Computed values

Compound  Space group  System  Method  Remark  Result
solid C8H12GeO8 (SMILES CC(=O)[O][Ge]([O]C(C)=O)([O]C(C)=O)[O]C(C)=O)  -  molecular crystal, space group P-421c, 2 formula units per primitive cell, hypothetical packing copied from the Si analogue  PBE0-D4//rev-vdW-DF2  the same calculation in rev-vdW-DF2 missed its lab check on differences between like compounds; melting and decomposition are ignored  log10 of the vapor pressure in Pa (25 °C) -4.1; log10 of the vapor pressure in Pa (100 °C) -0.1; log10 of the vapor pressure in Pa (150 °C) 1.8; log10 of the vapor pressure in Pa (200 °C) 3.2; sublimation temperature at a vapor pressure of 1 Torr 434 K
a-InGaZnO4 (cooling rate 270 K/ps)  -  In atom (bonded to 5 O; 3.94 Å from the defect) at an O vacancy holding two H (charge 0; as two H on metals; the missing O was bonded to 2 In and 2 Zn; nearest metals Zn at 1.8 Å, Zn at 2.0 Å, In at 2.2 Å, Ga at 3.4 Å and Ga at 3.5 Å)  r²SCAN  not checked against measurements; a learned potential made the glass; includes a lasting rearrangement of the glass; with the core hole its sign may differ  initial-state In 1s binding-energy shift (relative to its element's mean in the defect-free film) -0.02 eV; initial-state In 1s binding-energy shift (relative to the same atom without the defect) -0.43 eV
pair of neutral I and Pt atoms in vacuum  -  lowest electronic state found, relative to the separate atoms  scalar-relativistic r2SCAN  not checked against measurements  interaction energy (0.4 Å apart) 8803.6 eV; interaction energy (0.45 Å apart) 6136.6 eV; interaction energy (0.5 Å apart) 4432.9 eV; interaction energy (0.6 Å apart) 2478.7 eV; interaction energy (0.7 Å apart) 1432.1 eV; interaction energy (0.8 Å apart) 853.8 eV
fcc K  -  r2SCAN structure  PBEsol + Boltzmann transport with a constant mean free path  not checked against measurements  transverse orbital magnetoresistance Δρ/ρ (averaged over three axes, with field times mean free path at 100 T nm) 0.00 %; transverse orbital magnetoresistance Δρ/ρ (averaged over three axes, with field times mean free path at 1000 T nm) 0.003 %; longitudinal orbital magnetoresistance Δρ/ρ (averaged over three axes, with field times mean free path at 100 T nm) 0.00 %; longitudinal orbital magnetoresistance Δρ/ρ (averaged over three axes, with field times mean free path at 1000 T nm) 0.002 %
single Co adatom on a single pseudomorphic layer of Au on Ru(0001)  -  -  transition-state theory on RPBE with r2SCAN+rVV10's prefactor  not checked against measurements; the added element's arrangement is assumed; the prefactor is assumed, and may be tenfold off  rate per path of exchange with a surface atom (25 °C) 36000 s⁻¹; rate per path of exchange with a surface atom (100 °C) 1.3e+06 s⁻¹; rate per path of exchange with a surface atom (250 °C) 8.3e+07 s⁻¹; rate per path of exchange with a surface atom (400 °C) 8.1e+08 s⁻¹
dimerized (100) face of Si0.5Ge0.5 (2×1 reconstruction, every dimer atom singly Cl-terminated)  -  B2H6 adsorbed, 1.22 nm² cell, gas at 10 Pa  transition-state theory on ωB97M-V//r2SCAN+rVV10  not checked against measurements; one random arrangement of the alloy  log10 of the equilibrium fractional coverage by the intact molecule, ignoring reactions (250 °C) -8.5
gas-phase reaction Al(nPr)Cl2 → AlCl2 + nPr  -  -  ωB97M(2)//PBE0-D3(BJ)  not checked against measurements  bond dissociation enthalpy at 298 K 335.8 kJ/mol
amorphous oxide of In and Ga in the atomic ratio 2:1  -  O atom (of a hydroxyl; neighbours Ga at 1.97 Å (which has 4 O), In at 2.32 Å (4 O), In at 2.41 Å (6 O); H at 1.006 Å; 1.01 Å from the defect) at interstitial H (charge -1; as a hydroxyl; nearest metals Ga at 2.4 Å, In at 2.4 Å, Ga at 2.4 Å, In at 2.7 Å and Ga at 2.7 Å)  HSE06 ΔSCF on r2SCAN geometries  a learned potential made the glass; the structure isn't a minimum in HSE06; metals trap two of the electrons, and in HSE06 such forms are almost never as stable as charge +1; without the cell's charged background, about 0.2 eV higher per unit of positive charge  core-level O 1s binding-energy shift (relative to its element's mean in the defect-free film) 2.01 eV
rutile TiO2 with 2 Al for Ti and 1 O vacancy in 16 formula units  -  lowest arrangement found, (100) film at -1% biaxial strain, space group Cm, the ideal rutile cell's axes, single domain at 0 K and fixed strain  r2SCAN+rVV10 with PBEsol's Born charges and ε∞  this method missed its lab check; the rutile cell can't hold a distortion that may lower it; undoped rutile TiO2 comes out much too soft  lowest principal static permittivity 56.9; middle principal static permittivity 106; highest principal static permittivity 259
SiCl* → Cl* + Si* on the Si-terminated (10-12) surface of NbSi2  -  -  harmonic transition-state theory on optB88-vdW//rev-vdW-DF2  the same calculation in rev-vdW-DF2 missed its lab check on barriers  log10 of the forward rate constant in s⁻¹ (200 °C) 5.1; log10 of the forward rate constant in s⁻¹ (300 °C) 6.4; log10 of the forward rate constant in s⁻¹ (400 °C) 7.3; log10 of the backward rate constant in s⁻¹ (300 °C, per site at unit coverages) 5.4
wurtzite AlN doped with 25% B on the cation sites  -  stress-free, one quasi-random Al36B12N48 cell  r2SCAN+rVV10  -  density 3.339 g/cm³; effective polar phonon frequency (perpendicular to c) 676 cm-1; effective polar phonon frequency (along c) 553 cm-1
amorphous SiO2 with 4.1 OH per nm²  -  reaction [C4H9O3P]H* + Mo(NtBu)2(NMe2)2 → [C4H9O3P]Mo(NtBu)2(NMe2)* + HNMe2 (Mo(NtBu)2(NMe2)2 = bis(tert-butylimido)bis(dimethylamido)molybdenum) at a full inhibitor layer of butylphosphonic acid (bound by BuPO3H2 + OH* → PC4H10O3* + H2O; 3.4 per nm²), 1.45 nm² cell, gas at 10 Pa  transition-state theory on rev-vdW-DF2//r2SCAN+rVV10  not checked against measurements; from a constrained structure, not a true saddle; one patch of a glass that a learned potential made; the slab has a lower form; with estimated vibrations  log10 of the rate constant of the reaction from the adsorbed state in s⁻¹ (250 °C) 8.0; log10 of the reaction probability per collision (250 °C) -6.1
the gas-phase reaction TiCl3(acac) → TiCl2(acac) + Cl  -  acac: acetylacetonato  a collision-limit estimate on r2SCAN-D4//PBE0-D3(BJ)  not checked against measurements  log10 of an upper bound on the high-pressure rate constant in s⁻¹ (200 °C) -17.8; log10 of an upper bound on the high-pressure rate constant in s⁻¹ (300 °C) -11.7; log10 of an upper bound on the high-pressure rate constant in s⁻¹ (400 °C) -7.5
the second intermediate in the aqueous cleavage of the Si-Si bond of Si(OH)2-Si on an edge of a ten-atom cage cut from silicon and capped with H, as on a (100) face (a cluster model of silicon) by HF  -  3 further explicit waters, etchant at 1 mol/L, associative path; at this point: with the bond broken and a new group on the center  B3LYP-D4/C-PCM  -  Si-Si distance (bond to the leaving group) 4.148 Å; Si-F distance (new bond) 1.627 Å; angle between the new bond and the bond to the leaving group 97 degrees
β-Si3N4  P63/m  Nb on Si's site, net spin 0 μB at charge -3 and 1 μB at charge -4, in a metastable form at charge -3  r²SCAN  one charge is never the lowest (negative U); an unsure charge correction; such values missed their lab check  relaxation energy (charge -3, from the geometry of charge -4) 0.74 eV; Huang Rhys factor (charge -3, from the geometry of charge -4) 14; effective phonon energy (charge -3, along the -3/-4 configuration coordinate) 42 meV; relaxation energy (charge -4, from the geometry of charge -3) 0.73 eV; Huang Rhys factor (charge -4, from the geometry of charge -3) 14; effective phonon energy (charge -4, along the -3/-4 configuration coordinate) 42 meV
gas-phase reaction ZnCl2(NMe3) → ZnCl2 + NMe3  -  -  a collision-limit estimate on ωB97M-V//PBE0-D3(BJ)  not checked against measurements  log10 of an upper bound on the high-pressure rate constant in s⁻¹ (200 °C) 5.7; log10 of an upper bound on the high-pressure rate constant in s⁻¹ (300 °C) 7.7; log10 of an upper bound on the high-pressure rate constant in s⁻¹ (400 °C) 9.0
3-atom platinum nucleus on the clean TiN(100) surface  -  lowest heaped or upright form  r2SCAN+rVV10  -  shortest Pt-Pt distance within the cluster 2.48 Å; shortest distance to a surface N atom 2.00 Å; net Bader charge on the cluster -1.09 e; net Hirshfeld spin moment on the cluster 0.0 μB; adhesion energy against the free cluster frozen in this shape (positive if bound) 7.50 eV
W  Im-3m, no. 229  He–vacancy complex, vacancies in equilibrium, under 1 bar of He, if no compound forms  r2SCAN+rVV10 on rescaled r2SCAN geometries  not checked against measurements  log10 of the solubility in He atoms per host atom (100 °C) -78.6; log10 of the solubility in He atoms per host atom (400 °C) -46.3; log10 of the solubility in He atoms per host atom (800 °C) -31.4
gas-phase dissociative ionization e⁻ + 2-C5F8 → CF3CCCF2CF2 + F⁺ + 2 e⁻  -  parent molecule: octafluoro-2-pentyne  ωB97M-V//ωB97X-D3(BJ)  -  thermochemical threshold energy at 0 K 22.78 eV
H3O⁺-assisted cleavage of the Si–N bond of Si(NH2)3-NH2 (a Si3N4 model cluster) by H3PO4 in water  -  3 further explicit waters, etchant at 1 mol/L, its parts already together, associative path  ωB97M-V/SMD//B3LYP-D4  this method missed its lab check; probably overstates the barrier, as another protonated group would leave first; ωB97M-V's Si-N barriers are far below those from measured etch rates  Gibbs energy barrier at 25 °C (largest rise from the reactants or any minimum reached first, even off the path) 82.3 kJ/mol; log10 of the Eyring rate per bond in s⁻¹ (25 °C, 1 mol/L of preassociated etchant) -1.6
the transition state of the gas-phase reaction MoH2Cp2 + SiH3NHSiH3 → MoH(N(SiH3)2)Cp2 + H2  -  singlet path; second reactant: a molecular model of an imide bridge; surface modeled: silicon nitride  ωB97X-D3(BJ)  -  Mo-H distance (breaking bond) 2.37 Å; Mo-H Mayer bond order (breaking bond) 0.20; H-N distance (breaking bond) 1.93 Å; H-N Mayer bond order (breaking bond) 0.00; Mo-N distance (forming bond) 2.97 Å; Mo-N Mayer bond order (forming bond) 0.16
fluorinated (0001)-oriented alpha-phase Al2O3, fluorine areal density 10.2×10¹⁴ cm⁻²  -  reaction Al* + 3 F* + 3 SiI4(g) → Al vacancy + AlI3(g) + 3 SiFI3(g) at a top Al atom (originally bonded to 3 F and 3 O), in a rebuilt form of the surface, 1.37 nm² cell  r2SCAN+rVV10  this method missed its lab check on which materials etch; the starting site has a lower form; the surface has many rebuilt forms, and lower ones may exist  overall reaction energy per atom removed 3.97 eV
adsorbate-free InP(001) in the 2×4 mixed-dimer structure  -  reaction AsH2C(CH3)3(g) → AsHC(CH3)3* + H* (dissociative adsorption; AsHC(CH3)3 goes to the In atom and H to the P atom) at the two atoms of one dimer (bare In and bare P), 2.77 nm² cell  rev-vdW-DF2//r2SCAN+rVV10  not checked against measurements  adsorption energy before reaction (negative if bound) -0.74 eV; reaction energy (from the separated reactants to the product) -0.99 eV
an isolated pair of neutral He and I atoms  -  lowest electronic state found, relative to the separate atoms  scalar-relativistic r2SCAN  not checked against measurements  interaction energy (0.35 Å apart) 641.9 eV; interaction energy (0.4 Å apart) 461.9 eV; interaction energy (0.45 Å apart) 344.0 eV; interaction energy (0.5 Å apart) 262.7 eV; interaction energy (0.6 Å apart) 160.1 eV; interaction energy (0.7 Å apart) 99.69 eV